Computed values

r2SCAN predicts that Ga17ZnNb36C18 [P-6m2] has a rigidity modulus of 111 GPa and a Young's modulus (Y) of 278 GPa.

r²SCAN+D4 predicts that Cd(C4H4N2)(SCN)2 [P21/m] has a rigidity modulus of 6 GPa and a Young's modulus (Y) of 15 GPa.

r2SCAN predicts that UTaC2 [R-3m] has a rigidity modulus of 153 GPa and a Young's modulus (Y) of 375 GPa.

r2SCAN predicts that ordered Ga0.5Al0.5N [Pmc21] has a rigidity modulus of 122 GPa and a Young's modulus (Y) of 306 GPa.

r2SCAN predicts that AlCu2Ni3 [P4mm] has a rigidity modulus of 82 GPa and a Young's modulus (Y) of 215 GPa.

PBEsol gives Pd5TcSc6 [Cmmm] a rigidity modulus of 41 GPa and a Young's modulus (Y) of 110 GPa.

r2SCAN predicts that Mn3LiO6 [Cm] has a rigidity modulus of 79 GPa and a Young's modulus (Y) of 199 GPa.

r2SCAN gives Sn7CrAl16O32 [Cm] a rigidity modulus of 39 GPa and a Young's modulus (Y) of 100 GPa.

r2SCAN gives Th2Si3 [Imm2] a rigidity modulus of 46 GPa and a Young's modulus (Y) of 119 GPa.

r²SCAN+U gives In11GaW12O48 [Cmmm] a rigidity modulus of 93 GPa and a Young's modulus (Y) of 245 GPa.

r2SCAN gives V5GaC2 [Immm] a rigidity modulus of 114 GPa and a Young's modulus (Y) of 294 GPa.

r2SCAN predicts that ordered Ge0.4375Si0.5625 [P1] has a rigidity modulus of 64 GPa and a Young's modulus (Y) of 153 GPa.

r2SCAN predicts that OsZr3O [Cmcm] has a rigidity modulus of 81 GPa and a Young's modulus (Y) of 211 GPa.

r²SCAN+rVV10 predicts that Pt5B2 [C2/c] has a rigidity modulus of 35 GPa and a Young's modulus (Y) of 99 GPa.

r²SCAN+rVV10 gives GaCdSbS [Pmn21] a rigidity modulus of 25 GPa and a Young's modulus (Y) of 65 GPa.

r2SCAN predicts that Hf2Zr2N3 [C2/m] has a rigidity modulus of 117 GPa and a Young's modulus (Y) of 299 GPa.